Calculated properties

Crystal  System  Functional  Remark  out-of-plane internal field E_int in the film (positive if parallel to the polarization) [MV/cm]
shorted metal-ferroelectric-metal structure of Pca2_1 Hf0.5Zr0.5O2(111) with Ru(0001) as top and bottom electrodes  6 cation planes thick, ordered alloy, hcp Ru strained to fit the film, abrupt single-domain model, polarization counted from cubic fluorite, with 1/4 O added for each outermost cation at its top interface, polarized toward the top interface  r2SCAN+rVV10  not checked against measurements  0.9
shorted metal-ferroelectric-metal structure of Pca2_1 Hf0.5Zr0.5O2(001) with Mo(110) as top and bottom electrodes  8 cation planes thick, ordered alloy, bcc Mo strained to fit the film, abrupt single-domain model, polarization counted from cubic fluorite, with 1/2 N added for each outermost cation at its top interface, polarized toward the top interface  LDA on r2SCAN+rVV10 geometries  not checked against measurements  -0.3